Simulation summary

Fe3Pt12Al (P4/mmm), +0.75% biaxial strain in the (001) plane / GGA-PBEsol / magnetic moment 0.29 μB/atom
AlMnNb (P63/mmc, hexagonal) / HISS / magnetic moment 0.89 μB/atom